First-principles data

compound, symmetry, case, theory, remark, result
HfMn2P2, I4/mmm, -, hybrid DFT (HSE06), -, bulk modulus B 233 GPa
Y4SnWS2, P2/m, -, DFT (PBEsol), doubtful: it relaxed to a cell whose proportions differ from the given one's by over 8%, formation energy -0.89 eV/atom
Ba4PBiO, I4mm, -, DFT (r2SCAN), -, formation energy -1.71 eV/atom
cesium iodate, R3m, -, DFT (PBEsol), without LO-TO splitting, maximum zone-center phonon frequency (no LO-TO splitting) 706 cm⁻¹
MgNb3Ir2NiIn2, Amm2, -, mBEEF, -, density of electronic states g(E) within roughly 0.2 eV on either side of the Fermi level 0.478 states/eV per atom
tungsten vanadium telluride W3VTe8, P-6m2, -, rev-vdW-DF2, -, calculated electronic band gap 0.00 eV
Y2NiAl4Ge2, I4/mmm, -3.6% biaxial strain in the (110) plane, DFT (r2SCAN), -, density of electronic states g(E) within roughly 0.2 eV on either side of the Fermi level 0.325 states/eV per atom; E_strain 38.19 meV/atom; average in-plane stress (tensile positive) -9.863 GPa
InAlPAs, Pmm2, at 1.5 GPa, HSE06@PBE, -, calculated E_g (direct) 1.954 eV
nickel carbide, P6_322, -, DFT-LDA, -, calculated electronic band gap 0.00 eV
intermetallic AgIn5, I4/mcm, -, DFT (PBEsol), -, bulk modulus B 51 GPa
K2LiAg3V2O8, P-4, -, DFT (PBEsol), -, m_h* (harmonic average over directions) 1.586 m0
RbAs4N3O6, P6/mmm, -, HSE06+BSE, -, binding energy E_b of the lowest-energy direct exciton 1.325 eV; R at 589 nm 11.24 %; refractive index at 589 nm 2.009